Simulation summary

formula, symmetry, system, functional, result
ScMnAu4, C2/m, "(010) surface, 3.6 Å film", PBE, work function 4.35 eV
NbMoS2Se2, "P3m1, #156", "neutral S vacancy (V_S) (next to 3 Mo), 24-atom cell", PBEsol+D3(BJ)-ATM+SOC, density of states within about 0.4 eV of the Fermi level 0.473 states/eV per atom
VTiO4, "Cmmm, #65", -, MACE-MPA-0 (machine-learned potential), volume 10.6 Å³ per atom
orthorhombic chromium diiodide, -, "2D form, 1 layer", PBE+D3(BJ), mean distance to the nearest neighbour 2.741 Å; height between the outermost atoms 3.307 Å; lattice constant a 3.907 Å; lattice constant b 7.385 Å